Relaxed structures from a DFT study of HBr adsorbed on Si-terminated NbSi2(10-12) precovered with 6.5 Br per nm²

They can include metastable forms and reference structures, such as a clean host or a free molecule. Learned potentials proposed many of the starting structures, and made any amorphous part.

A slab (Br11HNb27Si60), relaxed in rev-vdW-DF2 with the first 45 atoms held:
99
Lattice="14.3393 0 0 -4.658 10.7008 0 0 0 25" pbc="T T F"
Si 10.837 1.617 6
Si 6.56 2.243 6.037
Si -0.275 5.184 6
Si 9.787 5.81 6.037
Si 2.952 8.751 6
Si -1.325 9.377 6.037
Si 13.782 0.504 6.487
Si 2.67 4.071 6.487
Si 5.897 7.638 6.487
Nb 8.364 0.541 6.881
Si 4.105 1.081 6.863
Nb 11.592 4.108 6.881
Si 7.332 4.648 6.863
Nb 0.479 7.674 6.881
Si 10.559 8.215 6.863
Nb 0.284 2.986 7.313
Nb 3.511 6.553 7.313
Nb 6.738 10.12 7.313
Nb 1.702 0.082 7.744
Nb 4.929 3.648 7.744
Nb 8.156 7.215 7.744
Si 9.119 3.031 7.763
Si -1.993 6.598 7.763
Si 1.234 10.165 7.763
Si 12.238 1.901 8.138
Si 1.126 5.468 8.138
Si 4.353 9.035 8.138
Si 6.803 2.023 8.588
Si 2.526 2.649 8.626
Si 10.03 5.59 8.588
Si 5.753 6.216 8.626
Si -1.082 9.157 8.588
Si 8.981 9.783 8.626
Si 9.748 0.911 9.076
Si -1.364 4.478 9.076
Si 1.863 8.045 9.076
Nb 4.331 0.947 9.47
Si 0.071 1.487 9.451
Nb 7.558 4.514 9.47
Si 3.298 5.054 9.451
Nb 10.785 8.081 9.47
Si 6.525 8.621 9.451
Nb 10.589 3.393 9.901
Nb -0.523 6.96 9.901
Nb 2.704 10.526 9.901
Nb 12.015 0.495 10.29
Nb 0.896 4.06 10.274
Si 8.304 6.99 10.325
Nb 4.125 7.646 10.341
Si -2.789 10.57 10.322
Si 5.083 3.449 10.35
Si 8.222 2.277 10.72
Si 11.435 5.867 10.705
Si 0.278 9.441 10.684
Si 12.843 3.068 11.137
Si 4.983 10.25 11.119
Si 2.718 2.433 11.242
Si 1.735 6.638 11.199
Si 9.186 9.552 11.204
Si 5.901 5.987 11.271
Si -2.178 8.462 11.741
Si 5.742 1.321 11.774
Si 8.965 4.883 11.752
Nb 0.282 1.388 11.986
Nb 3.464 4.947 12.037
Nb 6.795 8.56 11.963
Si 2.406 8.978 12.013
Si 10.49 1.856 12.106
Si -0.686 5.401 12.157
Nb 3.349 0.224 12.434
Nb 6.617 3.752 12.442
Nb 9.799 7.353 12.421
Nb 11.233 4.354 12.842
Nb 0.05 7.952 12.824
Si 12.333 0.382 12.881
Nb 8.055 0.728 12.871
Si 1.091 3.769 12.872
Si 4.495 8.48 12.977
Si 7.463 6.338 13.1
Si -3.683 9.908 13.128
Si 4.245 2.778 13.151
Si 8.94 3.059 13.493
Si -2.262 6.684 13.499
Si 1.002 10.226 13.512
Si -1.206 2.775 13.751
Si 1.384 5.953 13.806
Si 5.639 10.39 13.95
Br 3.904 6.525 14.365
Br 3.309 1.512 14.923
Br 9.635 8.712 14.902
Br 6.803 5.031 14.956
Br 6.881 0.325 15.345
Br -1.218 7.77 15.298
Br 10.15 3.861 15.353
Br -0.854 2.09 15.913
Br 1.193 5.214 16.033
Br 5.971 9.895 16.143
H 3.268 4.416 17.007
Br 4.456 3.951 17.706

A slab (Br11HNb27Si60), relaxed in rev-vdW-DF2 with the first 45 atoms held:
99
Lattice="14.3393 0 0 -4.658 10.7008 0 0 0 25" pbc="T T F"
Si 10.837 1.617 6
Si 6.56 2.243 6.037
Si -0.275 5.184 6
Si 9.787 5.81 6.037
Si 2.952 8.751 6
Si -1.325 9.377 6.037
Si 13.782 0.504 6.487
Si 2.67 4.071 6.487
Si 5.897 7.638 6.487
Nb 8.364 0.541 6.881
Si 4.105 1.081 6.863
Nb 11.592 4.108 6.881
Si 7.332 4.648 6.863
Nb 0.479 7.674 6.881
Si 10.559 8.215 6.863
Nb 0.284 2.986 7.313
Nb 3.511 6.553 7.313
Nb 6.738 10.12 7.313
Nb 1.702 0.082 7.744
Nb 4.929 3.648 7.744
Nb 8.156 7.215 7.744
Si 9.119 3.031 7.763
Si -1.993 6.598 7.763
Si 1.234 10.165 7.763
Si 12.238 1.901 8.138
Si 1.126 5.468 8.138
Si 4.353 9.035 8.138
Si 6.803 2.023 8.588
Si 2.526 2.649 8.626
Si 10.03 5.59 8.588
Si 5.753 6.216 8.626
Si -1.082 9.157 8.588
Si 8.981 9.783 8.626
Si 9.748 0.911 9.076
Si -1.364 4.478 9.076
Si 1.863 8.045 9.076
Nb 4.331 0.947 9.47
Si 0.071 1.487 9.451
Nb 7.558 4.514 9.47
Si 3.298 5.054 9.451
Nb 10.785 8.081 9.47
Si 6.525 8.621 9.451
Nb 10.589 3.393 9.901
Nb -0.523 6.96 9.901
Nb 2.704 10.526 9.901
Nb 12.008 0.492 10.271
Si 5.077 3.423 10.327
Nb 0.898 4.079 10.34
Si 8.324 7.002 10.324
Nb 4.13 7.629 10.291
Si -2.802 10.583 10.349
Si 8.208 2.3 10.706
Si 11.389 5.874 10.686
Si 0.336 9.41 10.719
Si 1.757 6.683 11.117
Si 4.958 10.202 11.136
Si 12.847 3.07 11.199
Si 5.96 5.985 11.207
Si 9.17 9.567 11.239
Si 2.673 2.421 11.269
Si 8.933 4.893 11.745
Si 5.738 1.315 11.753
Si -2.143 8.453 11.774
Nb 0.237 1.381 12.035
Nb 3.569 4.994 11.964
Si -0.822 5.41 12.012
Nb 6.736 8.523 11.987
Si 2.602 8.991 12.105
Si 10.425 1.834 12.157
Nb 3.389 0.184 12.44
Nb 6.572 3.785 12.425
Nb 9.804 7.36 12.435
Nb 8.005 0.789 12.842
Nb 11.163 4.382 12.824
Si 12.209 0.203 12.868
Si 4.445 7.52 12.882
Nb 0.17 7.86 12.867
Si 1.267 4.907 12.974
Si 4.231 2.771 13.1
Si 7.432 6.342 13.131
Si -3.642 9.914 13.143
Si 8.851 3.116 13.508
Si -2.225 6.657 13.512
Si 1.052 10.19 13.492
Si 5.249 9.917 13.739
Si 12.486 2.379 13.826
Si 2.409 6.82 13.947
Br 0.68 2.971 14.355
Br 6.417 5.144 14.905
Br 9.774 8.667 14.937
Br 3.563 1.447 14.965
Br 6.897 0.305 15.344
Br 9.907 4.189 15.299
Br -0.996 7.452 15.344
Br 5.613 9.21 15.925
Br 12.361 1.629 16.012
Br 2.743 6.332 16.143
H 9.538 0.431 17.325
Br 8.964 1.452 18.184

A slab (Br11HNb27Si60), relaxed in rev-vdW-DF2 with the first 45 atoms held:
99
Lattice="14.3393 0 0 -4.658 10.7008 0 0 0 25" pbc="T T F"
Si 10.837 1.617 6
Si 6.56 2.243 6.037
Si -0.275 5.184 6
Si 9.787 5.81 6.037
Si 2.952 8.751 6
Si -1.325 9.377 6.037
Si 13.782 0.504 6.487
Si 2.67 4.071 6.487
Si 5.897 7.638 6.487
Nb 8.364 0.541 6.881
Si 4.105 1.081 6.863
Nb 11.592 4.108 6.881
Si 7.332 4.648 6.863
Nb 0.479 7.674 6.881
Si 10.559 8.215 6.863
Nb 0.284 2.986 7.313
Nb 3.511 6.553 7.313
Nb 6.738 10.12 7.313
Nb 1.702 0.082 7.744
Nb 4.929 3.648 7.744
Nb 8.156 7.215 7.744
Si 9.119 3.031 7.763
Si -1.993 6.598 7.763
Si 1.234 10.165 7.763
Si 12.238 1.901 8.138
Si 1.126 5.468 8.138
Si 4.353 9.035 8.138
Si 6.803 2.023 8.588
Si 2.526 2.649 8.626
Si 10.03 5.59 8.588
Si 5.753 6.216 8.626
Si -1.082 9.157 8.588
Si 8.981 9.783 8.626
Si 9.748 0.911 9.076
Si -1.364 4.478 9.076
Si 1.863 8.045 9.076
Nb 4.331 0.947 9.47
Si 0.071 1.487 9.451
Nb 7.558 4.514 9.47
Si 3.298 5.054 9.451
Nb 10.785 8.081 9.47
Si 6.525 8.621 9.451
Nb 10.589 3.393 9.901
Nb -0.523 6.96 9.901
Nb 2.704 10.526 9.901
Nb 12.01 0.511 10.34
Si 5.096 3.436 10.323
Nb 0.903 4.062 10.29
Si 8.31 7.016 10.35
Nb 4.123 7.627 10.273
Si -2.808 10.556 10.327
Si 8.162 2.307 10.684
Si 11.449 5.844 10.719
Si 0.322 9.434 10.706
Si 12.869 3.116 11.117
Si 1.731 6.635 11.138
Si 2.732 2.418 11.206
Si 5.943 6 11.24
Si 4.962 10.204 11.199
Si 9.127 9.553 11.269
Si 5.706 1.327 11.742
Si 8.97 4.887 11.772
Si -2.146 8.448 11.755
Nb 0.341 1.426 11.964
Si 10.291 1.843 12.012
Nb 3.509 4.955 11.986
Nb 6.691 8.515 12.036
Si -0.624 5.424 12.105
Si 2.539 8.968 12.155
Nb 3.345 0.218 12.425
Nb 6.576 3.793 12.435
Nb 9.845 7.318 12.441
Nb 7.935 0.818 12.822
Nb 0.122 7.921 12.844
Si 1.219 3.95 12.879
Nb 11.282 4.294 12.868
Si 4.318 7.335 12.871
Si 12.379 1.341 12.976
Si 4.203 2.775 13.131
Si 7.471 6.346 13.143
Si -3.653 9.903 13.099
Si 8.888 3.092 13.51
Si -2.172 6.623 13.497
Si 0.966 10.252 13.505
Si 2.019 6.337 13.751
Si 4.597 9.513 13.812
Si -0.817 3.255 13.947
Br 7.131 10.101 14.361
Br 3.187 1.578 14.905
Br 6.545 5.099 14.936
Br 10.024 8.581 14.967
Br 6.68 0.649 15.289
Br 10.115 3.885 15.344
Br -0.972 7.425 15.348
Br 2.378 5.641 15.909
Br 4.474 8.756 16.031
Br -0.484 2.766 16.141
H 2.203 8.703 17.24
Br 1.086 8.905 18.137

A slab (Br11HNb27Si60), relaxed in rev-vdW-DF2 with the first 45 atoms held:
99
Lattice="14.3393 0 0 -4.658 10.7008 0 0 0 25" pbc="T T F"
Si 10.837 1.617 6
Si 6.56 2.243 6.037
Si -0.275 5.184 6
Si 9.787 5.81 6.037
Si 2.952 8.751 6
Si -1.325 9.377 6.037
Si 13.782 0.504 6.487
Si 2.67 4.071 6.487
Si 5.897 7.638 6.487
Nb 8.364 0.541 6.881
Si 4.105 1.081 6.863
Nb 11.592 4.108 6.881
Si 7.332 4.648 6.863
Nb 0.479 7.674 6.881
Si 10.559 8.215 6.863
Nb 0.284 2.986 7.313
Nb 3.511 6.553 7.313
Nb 6.738 10.12 7.313
Nb 1.702 0.082 7.744
Nb 4.929 3.648 7.744
Nb 8.156 7.215 7.744
Si 9.119 3.031 7.763
Si -1.993 6.598 7.763
Si 1.234 10.165 7.763
Si 12.238 1.901 8.138
Si 1.126 5.468 8.138
Si 4.353 9.035 8.138
Si 6.803 2.023 8.588
Si 2.526 2.649 8.626
Si 10.03 5.59 8.588
Si 5.753 6.216 8.626
Si -1.082 9.157 8.588
Si 8.981 9.783 8.626
Si 9.748 0.911 9.076
Si -1.364 4.478 9.076
Si 1.863 8.045 9.076
Nb 4.331 0.947 9.47
Si 0.071 1.487 9.451
Nb 7.558 4.514 9.47
Si 3.298 5.054 9.451
Nb 10.785 8.081 9.47
Si 6.525 8.621 9.451
Nb 10.589 3.393 9.901
Nb -0.523 6.96 9.901
Nb 2.704 10.526 9.901
Nb 12.009 0.493 10.274
Si 5.077 3.423 10.325
Nb 0.898 4.078 10.341
Si 8.323 7.003 10.322
Nb 4.13 7.629 10.29
Si -2.803 10.583 10.35
Si 8.207 2.3 10.705
Si 11.39 5.874 10.684
Si 0.337 9.411 10.721
Si 1.756 6.684 11.118
Si 4.958 10.202 11.137
Si 12.847 3.07 11.199
Si 5.959 5.985 11.204
Si 9.172 9.567 11.242
Si 2.674 2.42 11.271
Si 8.934 4.894 11.741
Si 5.738 1.316 11.752
Si -2.143 8.454 11.774
Nb 0.237 1.38 12.038
Nb 3.568 4.993 11.963
Si -0.821 5.411 12.013
Nb 6.736 8.522 11.986
Si 2.605 8.99 12.106
Si 10.426 1.833 12.156
Nb 3.39 0.185 12.442
Nb 6.571 3.786 12.421
Nb 9.803 7.357 12.433
Nb 8.006 0.787 12.842
Nb 11.162 4.384 12.824
Si 12.203 0.202 12.873
Si 4.447 7.516 12.881
Nb 0.17 7.862 12.871
Si 1.268 4.913 12.977
Si 4.236 2.771 13.1
Si 7.429 6.34 13.128
Si -3.64 9.911 13.15
Si 8.85 3.118 13.499
Si -2.224 6.659 13.512
Si 1.055 10.193 13.493
Si 12.496 2.386 13.806
Si 5.248 9.909 13.751
Si 2.412 6.822 13.951
Br 0.678 2.959 14.363
Br 6.408 5.146 14.901
Br 9.764 8.644 14.923
Br 3.576 1.463 14.956
Br 9.894 4.203 15.298
Br -1.004 7.458 15.345
Br 6.923 0.294 15.353
Br 5.601 9.225 15.914
Br 12.306 1.649 16.034
Br 2.744 6.326 16.144
H 0.046 0.853 16.986
Br 1.226 0.383 17.693

A slab (Br11HNb27Si60), relaxed in rev-vdW-DF2 with the first 45 atoms held:
99
Lattice="14.3393 0 0 -4.658 10.7008 0 0 0 25" pbc="T T F"
Si 10.837 1.617 6
Si 6.56 2.243 6.037
Si -0.275 5.184 6
Si 9.787 5.81 6.037
Si 2.952 8.751 6
Si -1.325 9.377 6.037
Si 13.782 0.504 6.487
Si 2.67 4.071 6.487
Si 5.897 7.638 6.487
Nb 8.364 0.541 6.881
Si 4.105 1.081 6.863
Nb 11.592 4.108 6.881
Si 7.332 4.648 6.863
Nb 0.479 7.674 6.881
Si 10.559 8.215 6.863
Nb 0.284 2.986 7.313
Nb 3.511 6.553 7.313
Nb 6.738 10.12 7.313
Nb 1.702 0.082 7.744
Nb 4.929 3.648 7.744
Nb 8.156 7.215 7.744
Si 9.119 3.031 7.763
Si -1.993 6.598 7.763
Si 1.234 10.165 7.763
Si 12.238 1.901 8.138
Si 1.126 5.468 8.138
Si 4.353 9.035 8.138
Si 6.803 2.023 8.588
Si 2.526 2.649 8.626
Si 10.03 5.59 8.588
Si 5.753 6.216 8.626
Si -1.082 9.157 8.588
Si 8.981 9.783 8.626
Si 9.748 0.911 9.076
Si -1.364 4.478 9.076
Si 1.863 8.045 9.076
Nb 4.331 0.947 9.47
Si 0.071 1.487 9.451
Nb 7.558 4.514 9.47
Si 3.298 5.054 9.451
Nb 10.785 8.081 9.47
Si 6.525 8.621 9.451
Nb 10.589 3.393 9.901
Nb -0.523 6.96 9.901
Nb 2.704 10.526 9.901
Nb 12.008 0.492 10.271
Si 5.078 3.422 10.326
Nb 0.898 4.078 10.34
Si 8.323 7.003 10.323
Nb 4.13 7.629 10.289
Si -2.802 10.583 10.351
Si 8.207 2.301 10.703
Si 11.39 5.873 10.685
Si 0.337 9.411 10.721
Si 1.755 6.683 11.121
Si 4.959 10.201 11.135
Si 12.847 3.071 11.199
Si 5.959 5.985 11.206
Si 9.17 9.567 11.24
Si 2.673 2.419 11.269
Si 8.934 4.895 11.742
Si 5.738 1.315 11.753
Si -2.143 8.453 11.773
Nb 0.236 1.38 12.036
Nb 3.567 4.993 11.964
Si -0.821 5.412 12.015
Nb 6.736 8.522 11.986
Si 2.604 8.994 12.104
Si 10.427 1.831 12.157
Nb 3.39 0.184 12.442
Nb 6.571 3.785 12.423
Nb 9.803 7.359 12.435
Nb 8.007 0.79 12.837
Nb 11.162 4.382 12.822
Si 12.207 0.199 12.868
Si 4.446 7.518 12.88
Nb 0.168 7.866 12.873
Si 1.264 4.881 12.974
Si 4.231 2.77 13.1
Si 7.431 6.341 13.129
Si -3.642 9.913 13.145
Si 8.852 3.118 13.499
Si -2.228 6.656 13.513
Si 1.058 10.195 13.497
Si 5.245 9.909 13.749
Si 12.476 2.374 13.826
Si 2.403 6.806 13.924
Br 0.68 2.96 14.365
Br 6.414 5.144 14.903
Br 9.766 8.667 14.934
Br 3.576 1.445 14.969
Br 6.931 0.316 15.339
Br 9.898 4.196 15.299
Br -1.02 7.465 15.341
Br 5.573 9.22 15.915
Br 12.335 1.616 16.009
Br 2.776 6.252 16.13
H 1.631 8.039 17.451
Br 0.837 8.949 18.251

A slab (Br10Nb27Si60), relaxed in rev-vdW-DF2 with the first 45 atoms held:
97
Lattice="14.3393 0 0 -4.658 10.7008 0 0 0 25" pbc="T T F"
Si 10.837 1.617 6
Si 6.56 2.243 6.037
Si -0.275 5.184 6
Si 9.787 5.81 6.037
Si 2.952 8.751 6
Si -1.325 9.377 6.037
Si 13.782 0.504 6.487
Si 2.67 4.071 6.487
Si 5.897 7.638 6.487
Nb 8.364 0.541 6.881
Si 4.105 1.081 6.863
Nb 11.592 4.108 6.881
Si 7.332 4.648 6.863
Nb 0.479 7.674 6.881
Si 10.559 8.215 6.863
Nb 0.284 2.986 7.313
Nb 3.511 6.553 7.313
Nb 6.738 10.12 7.313
Nb 1.702 0.082 7.744
Nb 4.929 3.648 7.744
Nb 8.156 7.215 7.744
Si 9.119 3.031 7.763
Si -1.993 6.598 7.763
Si 1.234 10.165 7.763
Si 12.238 1.901 8.138
Si 1.126 5.468 8.138
Si 4.353 9.035 8.138
Si 6.803 2.023 8.588
Si 2.526 2.649 8.626
Si 10.03 5.59 8.588
Si 5.753 6.216 8.626
Si -1.082 9.157 8.588
Si 8.981 9.783 8.626
Si 9.748 0.911 9.076
Si -1.364 4.478 9.076
Si 1.863 8.045 9.076
Nb 4.331 0.947 9.47
Si 0.071 1.487 9.451
Nb 7.558 4.514 9.47
Si 3.298 5.054 9.451
Nb 10.785 8.081 9.47
Si 6.525 8.621 9.451
Nb 10.589 3.393 9.901
Nb -0.523 6.96 9.901
Nb 2.704 10.526 9.901
Nb 12.015 0.495 10.289
Si 5.083 3.449 10.35
Nb 0.896 4.059 10.271
Si 8.304 6.989 10.326
Nb 4.125 7.646 10.34
Si -2.789 10.57 10.324
Si 8.222 2.277 10.72
Si 11.434 5.867 10.705
Si 0.277 9.441 10.686
Si 12.844 3.068 11.136
Si 4.983 10.25 11.117
Si 2.715 2.433 11.24
Si 1.734 6.637 11.2
Si 9.187 9.552 11.205
Si 5.898 5.986 11.268
Si -2.178 8.462 11.742
Si 5.743 1.319 11.773
Si 8.966 4.883 11.753
Nb 0.281 1.389 11.986
Nb 3.464 4.948 12.035
Nb 6.795 8.56 11.963
Si 2.406 8.977 12.012
Si 10.491 1.855 12.105
Si -0.685 5.399 12.158
Nb 3.349 0.226 12.435
Nb 6.618 3.751 12.441
Nb 9.798 7.353 12.424
Nb 11.233 4.354 12.841
Nb 0.05 7.949 12.823
Si 12.332 0.382 12.88
Nb 8.056 0.727 12.87
Si 1.096 3.768 12.869
Si 4.493 8.468 12.976
Si 4.244 2.78 13.143
Si 7.458 6.337 13.098
Si -3.681 9.909 13.129
Si 8.942 3.057 13.49
Si -2.262 6.684 13.499
Si 1.002 10.223 13.51
Si -1.205 2.776 13.749
Si 1.367 5.944 13.828
Si 5.637 10.383 13.944
Br 3.906 6.531 14.358
Br 3.317 1.534 14.936
Br 9.635 8.714 14.902
Br 6.799 5.014 14.967
Br 6.888 0.316 15.344
Br -1.218 7.766 15.299
Br 10.15 3.862 15.352
Br -0.861 2.089 15.912
Br 1.229 5.193 16.015
Br 5.969 9.887 16.138
